DFT results

NH3 adsorbed on the Co/Si-terminated CoSi2(110) surface
functional: rev-vdW-DF2
shortest bond from adsorbate N to surface Co: 2.08 Å
N-H bond length within the adsorbate: 1.02 Å

gas-phase dissociative electron attachment e⁻ + YCl3(NCMe) → YCl3⁻ + MeCN, NCMe: acetonitrile
functional: r2SCAN-D4//ωB97X-D3(BJ)
remark: not checked against measurements
thermochemical threshold energy at 0 K: -0.24 eV

the reaction NH3* → NH2* + H* on Ru(0001) precovered with 1.9 acac per nm², 1.59 nm² cell, acac: acetylacetonate
functional: optB88-vdW//rev-vdW-DF2
remark: the same calculation in rev-vdW-DF2 missed its lab check on clean surfaces' barriers; the barrier may be too high, as the path starts above the reactants' lowest state; any barrier to entering the layer is left out
energy of the transition state relative to the gas-phase reactant: 0.18 eV

a-SiO2 (4.1 OH/nm²), reaction O-H* + MoCl5 → O-MoCl4* + HCl at a full inhibitor layer of dichlorodimethylsilane (bound by SiMe2Cl2 + H* → SiC2H6Cl* + HCl; 2.8 per nm²), at a gas pressure of 10 Pa, in a 1.45 nm² simulation cell
functional: transition-state theory on rev-vdW-DF2//r2SCAN+rVV10
remark: not checked against measurements; one patch of a glass that a learned potential made; the slab has a lower form; with estimated vibrations
log10 of the net rate per site in s⁻¹, ignoring competing reactions (250 °C): -10.7
log10 of the net rate per site in s⁻¹, ignoring competing reactions (400 °C): -8.8
log10 of the net rate per site in s⁻¹, ignoring competing reactions (550 °C): -7.5

bare GaAs(110), surface Ga atom (bonded to 2 As, and to 2 O of the adsorbate; 0.6 Å below the adsorbate-free surface's top heavy atom) beside reacted O3 (split into O2 (on As and Ga) and O (on Ga)), coverage 0.74 per nm²
functional: PBEsol ΔSCF on r2SCAN+rVV10 geometries
remark: its lab check passed, but had no case like this; other products may be lower
core-level Ga 2p3/2 binding-energy shift (relative to the substrate's own line): 0.49 eV

pseudomorphic palladium on silver (110), 1 ML
functional: r2SCAN+rVV10
work function: 4.67 eV
shortest distance from the first layer to substrate Ag: 2.68 Å
Bader charge per atom of the first layer: -0.15 e
magnitude of the top layer's Hirshfeld spin moment per atom: 0.00 μB
top layer's d-band centre relative to the Fermi level: -1.45 eV

bond scission of adsorbed CH2CNHCH2 that gives CH2CNHCH* and H* on rhodium (111)
functional: optB88-vdW//rev-vdW-DF2
remark: the same calculation in rev-vdW-DF2 missed its lab check
activation barrier from the adsorbed reactant: 0.74 eV

amorphous HfO2 with 6.7 OH per nm², etch step *Hf + *OH + HCl(g) + H2O(g) → *Hf-Cl + H2O(g) + H2O(g) (HCl turning OH into H2O, with H2O as the proton's relay), 1.19 nm² cell
functional: rev-vdW-DF2//r2SCAN+rVV10
remark: not checked against measurements; no saddle was found; one patch of a glass that a learned potential made; the barrier from the intact adsorbed state is unknown
overall barrier (largest rise from any state to a later one, desorption included): 1.12 eV

dissociative electron capture by gaseous GaF2Br to give GaFBr + F⁻
functional: CCSD(T)//ωB97X-D3(BJ)
remark: not checked against measurements
thermochemical threshold energy at 0 K: 1.90 eV

polar orthorhombic (Pca21) HfO2 with Ce on 6.25% of the cation sites, with the dopants filling adjacent cation planes in turn, normal to the polar phase's b axis, stress-free, Hf30Ce2O64 cell, uniform polarization reversal with the polar and spacer layers swapping roles
functional: DFT (LDA)
remark: not checked against measurements
energy of the reversed state relative to the start, with the dopants left in place: -0.1 meV per formula unit
spontaneous polarization (half the charge switched along c): 54.4 μC/cm²

*SiH2CH2CHCH2 → *CH2CHCH2 + *SiH2 on the Si-terminated (111) facet of NiSi2
functional: optB88-vdW//rev-vdW-DF2
remark: the same calculation in rev-vdW-DF2 missed its lab check; no saddle, as the path falls straight to the products
energy of the proposed path's top above the adsorbed reactant: 1.05 eV

unsupported 6-cation-layer HfO2 (001) slab cleaved from the monoclinic P21/c phase, 2×1 cell, bare, doped with 2 Y for Hf and 1 O vacancy per 53 Å² cell, dopants in the middle layers
functional: PBEsol on r2SCAN+rVV10 geometries
remark: not checked against measurements; the doped film is only metastable
solution energy (taking up bixbyite Y2O3 and giving off monoclinic HfO2): 0.785 eV per Y
magnitude of the change on doping in the vacuum-level step: 0.14 eV

[Cd(H2O)7]2+ cation in aqueous media, capped trigonal prismatic, singlet
functional: B3LYP-D4/C-PCM with 12 explicit outer waters
mean bond length from Cd to water: 2.422 Å
mean number of hydrogen bonds donated to the outer waters: 13.5
mean number of hydrogen bonds accepted from the outer waters: 3.5

amorphous Si3N4 with 4.3 NH2 and 4.3 NH per nm², reaction [C2H3O2]* + WCl5 → Cl* + [C2H3O2]WCl4 at a full inhibitor layer of acetic acid (bound by AcOH + NH2* → C2H3O2* + NH3; 4.3 per nm²), 1.16 nm² cell
functional: optB88-vdW//r2SCAN+rVV10
remark: not checked against measurements; its edge-sharing tetrahedra may be unusually reactive; one patch of a glass that a learned potential made; the slab has a lower form
transition-state energy (relative to the separated reactants): 0.12 eV
activation barrier (from the adsorbed state): 1.18 eV
reaction energy (from the separated reactants to the separated products): -0.06 eV

Ga/Ta-codoped Hf0.5Zr0.5O2 in the antipolar Pbca phase, 6.25 cation% Ga and 6.25 cation% Ta, zero stress, one Hf14Zr14Ga2Ta2O64 special quasirandom structure (SQS)
functional: r2SCAN+rVV10
remark: not checked against measurements
energy relative to the polar Pca21 phase: -0.7 meV per formula unit

gas-phase reaction HfCl3(NEtMe) → HfCl3(NHMe) + C2H4
functional: PBE0-D3(BJ)
remark: not checked against measurements
activation enthalpy at 298 K (one step): 318.0 kJ/mol
activation entropy at 298 K and 1 bar (one step): 1 J/(mol K)